Within r2SCAN, orthorhombic Ba₂Sb₂O₇ (Imma) is found to have a square root of the a-axis mean-square displacement of Ba at 298 K of 0.075 Å, an rms displacement of Ba along the b axis at 298 K of 0.084 Å, a r.m.s. amplitude of thermal vibration of Ba along the c-axis at T = 298 K of 0.114 Å, a square root of the a-axis mean-square displacement of Sb at 298 K of 0.055 Å, an rms displacement of Sb along the b axis at 298 K of 0.055 Å and a r.m.s. amplitude of thermal vibration of Sb along the c-axis at T = 298 K of 0.055 Å.
Within r2SCAN, MgZn2TeO6 (C2/c) is found to have a square root of the a-axis mean-square displacement of Mg at 298 K of 0.090 Å, an rms displacement of Mg along the b axis at 298 K of 0.074 Å, a r.m.s. amplitude of thermal vibration of Mg along the c-axis at T = 298 K of 0.092 Å, a square root of the a-axis mean-square displacement of Zn at 298 K of 0.085 Å, an rms displacement of Zn along the b axis at 298 K of 0.089 Å and a r.m.s. amplitude of thermal vibration of Zn along the c-axis at T = 298 K of 0.107 Å.
tetragonal YC₂ was studied in r2SCAN, where its r.m.s. amplitude of thermal vibration of Y along the c-axis at T = 298 K equals 0.077 Å, its rms displacement of Y perpendicular to c at 298 K equals 0.084 Å, its r.m.s. amplitude of thermal vibration of C along the c-axis at T = 298 K equals 0.079 Å and its rms displacement of C perpendicular to c at 298 K equals 0.089 Å.
triclinic Bi₆RuO₁₂ (P1̄) was studied in r2SCAN, where its square root of the a-axis mean-square displacement of Bi at 298 K equals 0.090 Å, its rms displacement of Bi along the b axis at 298 K equals 0.088 Å, its r.m.s. amplitude of thermal vibration of Bi along the c-axis at T = 298 K equals 0.090 Å, its square root of the a-axis mean-square displacement of Ru at 298 K equals 0.089 Å, its rms displacement of Ru along the b axis at 298 K equals 0.085 Å and its r.m.s. amplitude of thermal vibration of Ru along the c-axis at T = 298 K equals 0.085 Å.